First-principles data

Q: What does DFT-r2SCAN give for the (11$\bar{2}$0) surface of trigonal SiO$_{2}$ in P3$_{1}$21, no. 152 (α-quartz structure, 17.2 Å slab, relaxed in the 1×1 cell, a corrugated cut whose sides interlock by 1.41 Å, with O outermost on both sides, on one of the slab's two faces, for the outermost O atom) (remark: may depend on the slab's thickness; the slab may have begun to change phase, so it may depend on the thickness; the clean faces are a reconstruction, which may need heat to form)?
A: The minimum O–Si separation (smallest of its 2 different values) is 1.67 Å and the d$_{min}$(O–Si), higher of 2 distinct values is 1.671 Å.

Task: estimate the DFT-r2SCAN result for the Ga-O pair (Ga on Si's site and O off-centre on a vacant Ni site) in NiSi in Pnma (MnP type structure, 96-site supercell, 4.47 Å apart, on lattice sites 3.75 Å apart, sharing no host neighbours, O beside 3 Si).
Answer: minimum O-Si distance 1.74 Å and off-center displacement of O 1.14 Å